First-principles data

- W2V3 (space group Fmmm), on the lattice of Ta2V3: DFT-r2SCAN lowest optical phonon at the zone centre (negative if imaginary) 84.33 cm⁻¹